First-principles data

Within DFT-r2SCAN, HfMoSi4C6 (Pmm2, No. 25) is found to have a ρ_calc of 5.470 g/cm^3, a ⟨d_NN⟩ of 1.931 Å, a cell length a of 3.158 Å, a b lattice parameter of 3.178 Å, a unit-cell parameter c of 13.88 Å and a ⟨d_NN⟩ (Hf site, 4-fold coordination) of 2.143 Å.
Within DFT-PBEsol, Ta3Ru4Cu (Pmmm, No. 47) is found to have an electronic density of states near the Fermi level (within about 0.2 eV) of 0.358 states/eV per atom.
WPtCd (P4/nmm, No. 129) (under biaxial strain of -1.5% in the (001) plane) was studied in LAK, where its calculated VBM–CBM gap equals 0.00 eV.
Mo2CrS2Se4 (P3m1, No. 156) was studied in r2SCAN+rVV10 (remark: not the ground state; doubtful), where its cell volume per atom equals 19.7 Å^3/atom.